Calculations on a complex of boron incorporated on the gallium sublattice and scandium incorporated on the gallium sublattice (BGa–ScGa) in gallium mononitride (GaN) (charge +1, spin 1/2, about Cs symmetry, nucleus: Ga with 4 N at 1.92 to 2.03 Å, 5.22 Å from the atom with the most spin, mean of 2 alike) with PBEsol on HSE06 geometries yield a ⁶⁹Ga quadrupolar coupling constant CQ of 20.1 MHz and a local spin population from Voronoi analysis of 0.000 electrons.
With DFT (r2SCAN), we obtain for the Mo(110)/BCC Ta(110) coincidence interface doped with Sn (one solute atom per 0.63 nm², matched at 9:8 surface cells, rotated by 19.5°, Ta strained by 1.1% and 1.1%) (remark: not checked against measurements; an idealized interface, with no sites tried inside the Ta; an atom of the conductor has entered the other material) a minimum segregation energy over all sites, relative to a substitutional site in bulk Mo (negative if bound) of -0.10 eV.
Calculations on the reaction Si* + 4 HCOOH(g) → Si vacancy holding 4 H + Si(HCOO)4(g) at a top Si atom (originally bonded to 4 O) on amorphous SiO2 presenting 1.4 free OH per nm² (1.45 nm² cell) with ωB97M-V//r2SCAN+rVV10 (remark: r2SCAN+rVV10 missed its lab check on which materials etch; a state may be metastable; another Si also takes a fifth neighbour, which the equation doesn't show; one patch of a glass that a learned potential made; the site is in a strained three-membered ring; the surface is metastable, as it has a lower form) yield an overall energy of reaction per atom etched of -1.54 eV.
With r2SCAN on r2SCAN+rVV10 geometries, we obtain for a C atom (bonded to 3 H and N; one of 6 alike) of intact adsorbed Ga(NMe2)3 on hydroxylated α-Al2O3(0001), with 15.3 bridging OH per nm² (coverage 0.73 per nm²) a net Bader charge of the carbon atom in the ground state of 0.39 e, a final-state partial charge on C from Bader analysis, including the charge of the core hole of -0.77 e, an increase in the adsorbate's Bader electron population with the core hole (an overestimate of the charge transfer) of 0.10 and a range (max − min) of C 1s shifts over like atoms in the initial-state approximation of 0.55 eV.
Calculations on the gas-phase dissociative electron attachment e⁻ + PdH(hfac) → PdH + hfac⁻ (hfac: hexafluoroacetylacetonato) with r2SCAN-D4//ωB97X-D3(BJ) (remark: not checked against measurements) yield an Eth (thermochemical, 0 K) of -0.97 eV.
Calculations on a complex of boron incorporated on the silicon sublattice and germanium incorporated on the silicon sublattice (BSi–GeSi) in β-trisilicon tetranitride (in its lowest form at each charge) with hybrid DFT (HSE06) (remark: the supercell may bias an open shell's anisotropy; not checked against measurements) yield a rate of change of formation energy with (001) in-plane biaxial tensile strain at charge 0 of 10 meV/%, a lowest slope of formation energy vs. tensile strain among defect orientations, uniaxial stress along [100], charge 0 of -9 meV/% and a strain derivative of the defect formation energy for uniaxial stress along [100] (tensile strain positive), charge state 0, maximum over defect orientations of 14 meV/%.
With spin-polarized r2SCAN+rVV10 on geometries relaxed without spin, we obtain for a polar o-phase (Pca21) ZrO2 (111) layer between two grounded Pd (111) contacts (6 cation planes thick, fcc Pd strained to fit the film, abrupt single-domain model, polarization counted from cubic fluorite) (remark: the same calculation in r2SCAN+rVV10 missed its lab check; includes any change in the interface's bonding) a ferroelectric modulation of the electron barrier height (polarisation away from minus towards the electrode) of 0.16 eV.
Calculations on an O atom (bonded to 4 In; 3.16 Å from the defect) at interstitial H (charge -1; as H on metal; nearest metals In at 1.9 Å, In at 2.0 Å, In at 2.2 Å, In at 3.0 Å and Zn at 3.3 Å) in amorphous In-Zn mixed oxide with a molar In-to-Zn ratio of 2:1 with DFT (r2SCAN) (remark: not checked against measurements; a learned potential made the glass; usually not the lowest form at this charge; includes a lasting rearrangement of the glass; without the cell's charged background, about 0.2 eV higher per unit of positive charge; with the core hole its sign may differ) yield an O 1s binding energy shift in the initial-state approximation, relative to the O mean in the pristine film of -0.34 eV and a change in the atom's initial-state O 1s binding energy on introducing the defect of 0.14 eV.
Calculations on cleavage on the (01-12) plane of TiSi2 [P6222] (C40 structure, cut between atomic planes 0.44 Å apart, with 1 Si per cell outermost on one side and 2 Si per cell on the other) with DFT (r2SCAN) (remark: r2SCAN probably overstates the clean faces' magnetism) yield a decohesion stress at 1.4 Å opening without atomic relaxation of 16.6 GPa, a decohesion stress at 1.9 Å opening without atomic relaxation of 7.95 GPa, a decohesion stress at 2.6 Å opening without atomic relaxation of 3.24 GPa and a decohesion stress at 3.6 Å opening without atomic relaxation of 1.14 GPa.
With harmonic transition-state theory on optB88-vdW//rev-vdW-DF2, we obtain for the reaction TaCp2* → Ta(cyclo[CCHCHCHCH])(Cp)* + H* on Si-terminated TaSi2(10-12) (remark: the same calculation in rev-vdW-DF2 missed its lab check on barriers; an adsorbate's ring lies on the surface, and has nearly left its metal; the surface itself rearranges) a log10 of the reverse reaction rate per site in s⁻¹ at unit coverages and 300 °C of 2.5.
With r2SCAN-D4//ωB97X-D3(BJ), we obtain for the reactant complex of the gas-phase protolysis Nb(CH3O)F4 + CH3OH → Nb(CH3O)2F3 + HF (singlet) (remark: not checked against measurements) a relative enthalpy ΔH at 298 K (isolated reactants taken as zero) of -88.6 kJ/mol.
With RPBE on rescaled r2SCAN geometries, we obtain for a freestanding 0.65-nm-thick (110)-oriented thin film of Al3Ru2 [I4/mmm] (3 atomic layers) (remark: this method missed its lab check on elements' work functions) an electron work function of 4.40 eV.
Calculations on 3C-SiC (F-43m) with Pb on 1.56% of the Si sites (7.6×10²⁰ cm⁻³) (periodic array of neutral dopants, at the undoped r2SCAN lattice, no spin-orbit coupling) with LAK on r2SCAN geometries (remark: not checked against measurements) yield a CB velocity ratio (doped/undoped, corrected for zone folding, at the EF expected for 1 e⁻ per dopant) of 0.99, a spectral weight of the unfolded conduction band at the level corresponding to one electron per dopant of 98 %, a Pb contribution to the conduction band at the energy reached by filling it with one electron per dopant of 1.3 % and a conduction-band character from the original atom on the dopant site before substitution, at the one-electron-per-dopant Fermi level of 1.2 %.
Calculations on a complex of titanium incorporated on the magnesium sublattice and the magnesium vacancy (TiMg–VMg) in magnesium monoxide (MgO) (charge -1, spin 1/2, about Cs symmetry, nucleus: O with 6 Mg at 2.08 to 2.14 Å, 4.69 Å from the atom with the most spin, mean of 2 alike) with r2SCAN on HSE06 geometries yield an eQV_zz/h at the ¹⁷O nucleus of 0.29 MHz and a local spin population from Voronoi analysis of 0.001 electrons.
With HSE06 on r2SCAN geometries, we obtain for an O atom (bonded to 1 In, 1 Ga and 1 Zn; 2.57 Å from the defect) at an O vacancy holding two H (charge +2; as one H on metal and a hydroxyl; the missing O was bonded to 2 In, 1 Ga and 1 Zn; nearest metals Zn at 1.8 Å, Ga at 1.9 Å, In at 2.8 Å, In at 2.8 Å and In at 3.2 Å) in amorphous In-Ga-Zn-O (In:Ga:Zn = 3:2:1) (remark: such values missed their lab check; a learned potential made the glass) a ¹⁷O quadrupole coupling C_Q (eQV_zz/h) of 3.34 MHz.
Calculations on a surface O atom (bonded to 2 La, and to Ti of the adsorbate; 0.1 Å below the adsorbate-free surface's top heavy atom) beside the adsorbed product of the step O-Ti(NMe2)3* + H2O → O-Ti(NMe2)2(OH)* + HNMe2 (earlier: Ti(NMe2)4 binds at O-H and loses NMe2 as HNMe2) on hexagonal La2O3(0001) hydroxylated to 10.0 OH groups/nm² (coverage 0.83 per nm²) with PBEsol ΔSCF on r2SCAN+rVV10 geometries (remark: its lab check passed, but had no case like this; one of several forms of this termination; the surface is metastable, as it has a lower form; the substrate's O line converged slowly; the product may have lower forms; a little less sure, as it converged slowly) yield a ΔBE(O 1s) vs. the substrate peak of 0.90 eV.
With hybrid DFT (HSE06), we obtain for cobalt incorporated on the hafnium sublattice (CoHf) in hafnium(IV) silicate (HfSiO4) [I41/amd] (charge -1, spin 2, about C2v symmetry, nucleus: O with 1 Si at 1.63 Å, 1 Co at 2.07 Å and 1 Hf at 2.23 Å, 2.07 Å from the atom with the most spin, mean of 2 alike) a ¹⁷O hyperfine coupling (Axx + Ayy + Azz)/3 of -21.2 MHz, an axial component of the ¹⁷O hyperfine tensor, (A∥ − A_iso)/2 of -3.33 MHz, an eQV_zz/h at the ¹⁷O nucleus of -3.99 MHz, a quadrupolar asymmetry parameter ηQ of 0.86, a local spin population from Voronoi analysis of 0.098 electrons and a PAW-sphere s spin population of the atom of 0.011 electrons.
With LAK on r2SCAN geometries, we obtain for a Ga atom (bonded to 4 O; 3.78 Å from the defect) at interstitial H (charge +1; as a hydroxyl; nearest metals In at 2.7 Å, In at 2.8 Å, Zn at 2.8 Å, Zn at 2.8 Å and Ga at 3.1 Å) in amorphous In-Ga-Zn-O (In:Ga:Zn = 2:1:3) (remark: such values missed their lab check; a learned potential made the glass; includes a lasting rearrangement of the glass) a quadrupole interaction constant C_Q of the ⁷¹Ga nucleus of 19.1 MHz.
Calculations on the SiH3-SiH3/NH2O⁻ etch reaction (silicon cluster model, Si-Si bond breaking, aqueous) (3 further explicit waters, etchant at 1 mol/L, associative path) with ωB97M-V/SMD//B3LYP-D4 (remark: this method missed its lab check) yield a relative Gibbs energy of the pre-reactive complex (25 °C, separated reactants as zero) of 19.5 kJ/mol, a ΔG of the first intermediate (adduct) vs. separated reactants at 25 °C of 7.6 kJ/mol, a ΔG(IM2) relative to isolated reactants (bond cleaved, new group on central atom, T = 25 °C) of 34.7 kJ/mol, a G(TS3, H transfer) − G(isolated reactants) at 25 °C of 38.7 kJ/mol and a Gibbs free energy change from the separated reactants to the product complex at 25 °C of -82.6 kJ/mol.
With r2SCAN+rVV10, we obtain for cobalt cluster (n = 3) on a bare IrO2(110) substrate (lowest flat-lying form) (remark: may include a change of the surface itself; the thin slab distorts) a minimum intra-cluster Co-Co bond length of 2.43 angstrom, a distance to the nearest surface O atom of 1.87 angstrom, a cluster charge by Bader (QTAIM) partitioning of 1.83 e, a net spin magnetization of the cluster by Hirshfeld partitioning of 7.0 Bohr magnetons and a metal–support adhesion energy of the whole cluster, with the free cluster held in its adsorbed shape (positive if bound) of 9.00 eV.
With hybrid DFT (HSE06), we obtain for iridium incorporated on the tin sublattice (IrSn) in tetragonal rutile tin(IV) oxide (charge +2, spin 1/2, about D2h symmetry, nucleus: Ir with 6 O at 1.87 to 1.95 Å, part of the defect and with the most spin) (remark: transition-metal guests' couplings missed their lab check; much of the isotropic part may be the PAW potential's error; the PAW potential made test molecules' isotropic parts too large; the orbital term is left out, and may be large; the isotropic part lacks core polarization; in a test radical the isotropic part was over 25% off the all-electron value) a principal ¹⁹³Ir hyperfine coupling constant (smallest in magnitude) of -66.8 MHz, an intermediate-magnitude principal value of the ¹⁹³Ir hyperfine tensor of -71.3 MHz and a largest-magnitude principal component of the Ir-193 HFC tensor of -126 MHz.
With harmonic transition-state theory on optB88-vdW//rev-vdW-DF2, we obtain for the reaction MoO2(acac)2* → MoO2(CH3C(O)CC(CH3)O)(acac)* + H* on Mo(110) precovered with 4.6 NH per nm² (1.75 nm² cell, acac: acetylacetonate) (remark: the same calculation in rev-vdW-DF2 missed its lab check on clean surfaces' barriers; may be too fast, as any rise to the separated fragments isn't counted) a log10 of the rate constant of the forward reaction in s⁻¹ at 200 °C of 7.0, a log10 of the rate constant of the forward reaction in s⁻¹ at 300 °C of 8.1, a log10 of the rate constant of the forward reaction in s⁻¹ at 400 °C of 8.9 and a log10(sr) at 300 °C, with sr the reactive sticking coefficient without blocking by the layer of 0.0.
Calculations on the gas-phase abstraction Mo((CH3)3CN)2(N(CH3)2)2 + H → Mo((CH3)3CN)2(CH3NCH2)(N(CH3)2) + H2 with transition-state theory with Eckart tunneling on PBE0-D3(BJ)//ωB97X-D3(BJ) (remark: not checked against measurements) yield a common logarithm of the high-pressure limiting rate coefficient in cm³ molecule⁻¹ s⁻¹ at 100 °C of -11.1, a common logarithm of the high-pressure limiting rate coefficient in cm³ molecule⁻¹ s⁻¹ at 200 °C of -11.0, a common logarithm of the high-pressure limiting rate coefficient in cm³ molecule⁻¹ s⁻¹ at 300 °C of -10.9 and a common logarithm of the high-pressure limiting rate coefficient in cm³ molecule⁻¹ s⁻¹ at 400 °C of -10.9.
With hybrid DFT (HSE06), we obtain for tungsten incorporated on the titanium sublattice (WTi) in tetragonal strontium titanium trioxide (charge +1, spin 1/2, about C1 symmetry, nucleus: O with 1 Ti at 1.96 Å, 1 W at 1.97 Å and 2 Sr at 2.72 to 2.81 Å, 1.97 Å from the atom with the most spin) (remark: some of the distortion may be the host's own) an atomic p spin population ρp (PAW sphere) of -0.004 electrons.
With harmonic transition-state theory on RPBE//rev-vdW-DF2, we obtain for SiHI2* → SiI2* + H* on Cl-precovered, Si-terminated Mo3Si(110) (4.4 Cl/nm²) (1.35 nm² cell) (remark: the layer rearranges into a higher form than its reference, and a lower one may exist) a log10 of the rate constant of the forward reaction in s⁻¹ at 200 °C of 11.0, a log10 of the rate constant of the forward reaction in s⁻¹ at 300 °C of 11.4 and a log10 of the rate constant of the forward reaction in s⁻¹ at 400 °C of 11.7.
Calculations on the sulfur vacancy (VS) in 2H-moly disulfide (net spin 0 μB at charge 0 and 1 μB at charge -1) with HISS (remark: may be a broken-symmetry spin state) yield a total mass-weighted distortion ΔQ (0/-1) of 1.70 amu^½ Å and a largest single-atom relaxation between charge states 0 and -1 of 0.09 angstrom.
Calculations on bond scission in adsorbed SiCl3CH2CHCH2 yielding SiCl2CH2CHCH2* + Cl* on the Ni/Si termination of NiSi(010) (Miller indices for b < a < c) with rev-vdW-DF2 (remark: not checked against measurements) yield a reaction energy at infinite separation of the adsorbed species of -1.07 eV.
Calculations on a complex of substitutional sulfur and a vacancy (SC–VC) in carbon (C) [Fd-3m] (charge -2, atom: S with 6 C at 2.00 Å, part of the defect) with r2SCAN ΔSCF (remark: such values missed their lab check, which had only other elements; one k-point can split like atoms by about 0.3 eV) yield a S 2p BE shift referenced to the sulfur-on-carbon defect with charge +2 of -7.92 eV, an initial-state contribution to the S 2p core-level shift relative to substitutional S on the C site in charge state +2 of -7.71 eV and a final-state contribution to the S 2p core-level shift relative to S on the C site in charge state +2 of -0.21 eV.
Calculations on an O atom (in O4Ru; bonded to Ru, and to Si of the surface; O-Ru 2.01 Å, O-surface Si 1.63 Å; one of 2 alike) of reacted RuO4 (inserted into a surface Si-Si bond) on bare (100)-oriented silicon surface with asymmetric dimers in a primitive (2×2) pattern (coverage 0.85 per nm²) with HSE06 ΔSCF on r2SCAN+rVV10 geometries (remark: its lab check passed, but had no case like this; other products may be lower) yield an O 1s core-level binding energy (CLBE, from the surface's pre-adsorption vacuum level, aligned to one measured peak) of 534.28 eV.
Calculations on gaseous AlF2I (name: difluoroiodoaluminium) with G0W0@ωB97X-D3(BJ)//ωB97X-D3(BJ) yield an ionization energy of occupied level 1, counted from the highest, degenerate levels grouped of 10.9 eV.
Calculations on cyclo[CCHCHCHCH] adsorbed on Ru/Si-terminated CsCl-type RuSi(110) precovered with 14.4 Si per nm² (0.97 nm² cell) with r2SCAN+rVV10//rev-vdW-DF2 (remark: the same calculation in rev-vdW-DF2 missed its lab check on clean surfaces) yield a formation energy referenced to gas-phase CH4 and H2 of 6.57 eV and an adsorption energy difference from the bare surface (positive if weaker) of 0.15 eV.
With r2SCAN molecular dynamics, we obtain for the recoil ejection of SiO from the surface of Si0.5Ge0.5(100)-(2×1) with one H per dimer atom plus 13.1 additional O per nm² (kick along the outward normal to the group SiO as a whole with ligands that it shared with its neighbours, which has 3 Si-O and 1 O-Si bonds to the surface and whose Si lies 4.83 Å below the highest atom, 1.22 nm² cell at 0 K, one trajectory after a recoil of 22.4 eV) a ΔE_pot at 224.56 fs of 15.32 eV.